Calculated properties

| compound | symmetry | system | functional | remark | result |
|---|---|---|---|---|---|
| tetragonal K2Mg2AsBi | #99 | substitutional copper on the magnesium site, 1 in 8 | HSE06 | doubtful | total magnetization of the cell 0.000 μB; highest spin magnetic moment among all atomic sites 0.000 μB |
| Ag2ZnAlTe4 | I-4 | Ge substituting for Al, 1 in 4 | PBEsol | - | substitutional energy 0.63 eV |
| tetragonal MoFeIr6 intermetallic | #123 | - | r²SCAN | not the ground state | unit-cell edge length a 3.843 Å; c 7.665 Å |
| rhombohedral Sr2CuO2At | #166 | substitutional nickel on the copper site, 1 in 4 | PBEsol | - | total magnetization of the cell 1 μB; highest spin magnetic moment among all atomic sites 0.790 μB |
| orthorhombic sodium silver chloride Na2AgCl3(001) | #71 | 11.7 Å film | PET-MAD-S 1.6 (machine-learned potential) | - | surface energy σ 0.37 J m⁻² |
| tetragonal Ba2RhPdGa intermetallic | #129 | - | PET-MAD-S 1.6 (machine-learned potential) | - | E_f -0.60 eV/atom |
| monoclinic Cu2B2SSe3 | #5 | substitutional tellurium on the sulfur site, 1 in 4 | PET-OMat-S (machine-learned potential) | - | substitutional energy 1.34 eV |
| monoclinic Ca3Pt4Ga2 intermetallic | #12 | (010) surface plane, 6.4 Å film | r²SCAN | - | mean distance to the closest neighbouring atom 2.647 Å; film thickness t from the outermost nuclear positions 4.279 Å; minimum distance between any two atoms 2.462 Å |
| tetragonal barium bismuth phosphide Ba4BiP | #123 | neutral vacant barium site, 24-atom cell | HSE06 | - | near-Fermi-level density of states (DOS, window half-width ≈ 0.4 eV) 0.485 states/eV per atom |
| triclinic Tl2CN2 | #2 | neutral nitrogen-on-carbon antisite (site 2 of 2), 30-atom cell, from the pure elements | r²SCAN | - | E_form 2.37 eV |
| HP-clinoenstatite MgSiO3 | - | substitutional carbon on the oxygen site (4-fold site), 8.33% C | AM05 | - | total magnetization of the cell 2 μB; highest spin magnetic moment among all atomic sites 0.784 μB |
| Sn5Ge2Si5 | P1 | - | HSE06 | - | calculated HOMO-LUMO energy gap ΔEHL 0.034 eV |
| In2Al2P3As | P3m1 | (11-20) surface, 4.0 Å film | sX-LDA | - | calculated minimum direct energy gap 2.537 eV |
| tetragonal Ag2ZnSiO4 | #82 | - | r²SCAN | - | conduction-band effective mass 0.33 m_e |
| tetragonal vanadium palladium nickel germanide VPd2NiGe2 | #115 | - | PBEsol | - | cell volume per atom 14.1 Å^3/atom |
| ScGeSbTe4 | Cm | Sn substituting for Ge (site 1 of 2), 12.5% Sn | HSE06 | - | unit-cell edge length a 13.78 Å; cell parameter along the b axis 5.980 Å; c 12.08 Å; avg. dopant–NN distance (6 neighbors) 3.136 Å; volumetric strain based on volume per atom 0.861 % |